compound, case, functional, remark, mean Br-Y ICOHP for added Br bonded to 3 Y [eV], "ICOBI bond index of the Br–Y bonds, averaged over added Br with Y coordination number 3"
"initially bare bixbyite Y2O3(111), after adsorbing 6.2 HBr per nm²", 1.94 nm² cell, r2SCAN+rVV10, "a rebuilt layer, which a real surface needn't reach; from a provisional projection", -2.15, 0.34